Simulation summary

Ge₂Ga₂Te₅ (space group P3̄m1, No. 164)
functional: MS2
density of states within about 0.2 eV of the Fermi energy: 0.360 states/eV per atom

ordered W₀.₅Mo₀.₅N (space group Pmm2, No. 25), ε_[010] = +0.75%, uniaxial
functional: PBEsol
density of states within about 0.2 eV of the Fermi energy: 0.514 states/eV per atom
average vF: 5.455 10⁵ m/s
E_strained − E_unstrained: 0.999 meV/atom
stress along the uniaxial loading direction (positive for tension): 4.570 GPa

ordered Sn₀.₁₂₅Si₀.₃₇₅Ge₀.₅ (space group P3m1, No. 156), shear strain of +4.5% between the [0001] and [11̄00] directions
functional: GFN1-xTB (tight binding)
density of states within about 0.2 eV of the Fermi energy: 0.092 states/eV per atom
E_strained − E_unstrained: 3.976 meV/atom
shear stress σs: 1.139 GPa

ordered PbSi₁.₅Ge₂.₅ (space group R3m, No. 160)
functional: PBE
density of states within about 0.2 eV of the Fermi energy: 0.142 states/eV per atom

L12 TaIr3 (space group Pm-3m)
functional: r2SCAN
density of states within about 0.2 eV of the Fermi energy: 0.312 states/eV per atom
average vF: 6.629 10⁵ m/s

CoNiB (space group Ima2, No. 46), +0.8% biaxial strain parallel to (001)
functional: PBEsol
density of states within about 0.2 eV of the Fermi energy: 1.019 states/eV per atom
electron spin polarization in an energy window around EF: -28.11 %
largest local spin magnetic moment μ_spin: 0.287 Bohr magnetons
E_strained − E_unstrained: 1.461 meV/atom
mean in-plane stress σ∥ (positive = tensile): 3.410 GPa

LiPdAl₂ (space group Fm3̄m, No. 225)
functional: PBEsol
density of states within about 0.2 eV of the Fermi energy: 0.224 states/eV per atom
average vF: 10.73 10⁵ m/s

MoTeSe (space group P3m1, No. 156)
functional: optB88-vdW
remark: doubtful
density of states within about 0.2 eV of the Fermi energy: 0.390 states/eV per atom

ordered PdGe₀.₂₅Si₀.₇₅ (space group Pm, No. 6)
functional: LAK
density of states within about 0.2 eV of the Fermi energy: 0.237 states/eV per atom

SnReSe₂Te₂ (space group Pm, No. 6), at p = 4.5 GPa
functional: rev-vdW-DF2
density of states within about 0.2 eV of the Fermi energy: 0.440 states/eV per atom

LiPdGa₂ (space group Fm3̄m, No. 225)
functional: r2SCAN
density of states within about 0.2 eV of the Fermi energy: 0.206 states/eV per atom
average vF: 11.41 10⁵ m/s

Fe₆PtNi (space group P4/mmm, No. 123), -1.5% biaxial strain parallel to (110)
functional: PBEsol
density of states within about 0.2 eV of the Fermi energy: 1.015 states/eV per atom
electron spin polarization in an energy window around EF: -56.21 %
largest local spin magnetic moment μ_spin: 2.673 Bohr magnetons
E_strained − E_unstrained: 3.809 meV/atom
mean in-plane stress σ∥ (positive = tensile): -3.236 GPa